First-principles data

Calculations on monoclinic barium cobaltate (BaCoO3) (#5) with r2SCAN+U yield a magnetisation μ_0M of 0.061 T. Calculations on Ni2Pd13 (P-1) with r2SCAN yield a magnetisation μ_0M of 0.36 T and a spin polarization at E_F of -72 %. With r2SCAN+rVV10, we obtain for triclinic C15H13Cl3EuN3O (#2) a magnetisation μ_0M of 0.18 T. Calculations on monoclinic rubidium vanadium fluoride (RbVF4) (#15) with r2SCAN+U yield a magnetisation μ_0M of 0.25 T.